crystal  space group  system  theory  result
tetragonal ordered GaSb<sub>0.5</sub>P<sub>0.5</sub>  I-42d, No. 122  -  G0W0 from r²SCAN (with r²SCAN's spin-orbit coupling added)  calculated direct bandgap E<sub>g</sub>,dir (G0W0 with SOC) 1.54 eV; calculated offset of the smallest direct gap above the band gap in G0W0 with SOC 0.00 eV
Y12Pd6Al  Im-3  -  r²SCAN  volume 25.9 Å³ per atom
BaTaO3  Pm-3m  -  r²SCAN  shear modulus 100 GPa; elastic modulus (E) 256 GPa
triclinic InV<sub>3</sub>O<sub>8</sub>  P1, No. 1  -  r²SCAN+U  maximum local magnetic moment 0.83 Bohr magnetons; spontaneous magnetization 0.16 T
hexagonal Ba<sub>3</sub>CaGa<sub>3</sub>  P6<sub>3</sub>/mmc, No. 194  (10-10) face  r²SCAN  specific surface energy 0.53 J/m²
tetragonal YTcSi  P4/nmm, No. 129  -  r²SCAN  magnetic moment per atom 0.07 μB per atom
Sb2TeSe2  R3m  temperature: 300  Boltzmann equation in PET-MAD, on a structure that the potential relaxed and DFT didn't  average fractional linewidth Γ/ω at T = 300 K from the phonon BTE with an ML potential 13.34 %
trigonal ordered Ti<sub>2</sub>In<sub>0.5</sub>Al<sub>0.5</sub>N  P-3m1, No. 164  -  r²SCAN+rVV10  MFP below which phonons contribute 50% of κ<sub>lat</sub> at 300 K (r²SCAN, BTE) 35.6 nm; r2SCAN BTE 4ph share of heat-carrying phonon scattering at T = 300 K 5.6 %
CaLaPt2  Amm2  -  r²SCAN  density ρ 9.85 g/cm³; E<sub>compound</sub> − E<sub>competing</sub> phases -27 meV per atom; cohesive energy of the solid 5.49 eV atom⁻¹; density of states at the Fermi level 0.48 per eV per atom
triclinic TeSO<sub>5</sub>  P-1, No. 2  -  r²SCAN  density ρ 4.12 g/cm³; E<sub>compound</sub> − E<sub>competing</sub> phases -14 meV per atom; cohesive energy of the solid 3.98 eV atom⁻¹
hexagonal dinickel silicide  P-62m, No. 189  (10-11) face, without spin polarization  r²SCAN  specific surface energy 2.02 J/m²
rhombohedral Hg<sub>2</sub>GeF<sub>6</sub>  R3m, No. 160  -  HSE06 with spin-orbit coupling  offset of the lowest direct bandgap above the fundamental bandgap (HSE06 hybrid functional with spin–orbit interaction) 0.50 eV; spin–orbit lowering of the HSE06 gap E<sub>g</sub> 0.03 eV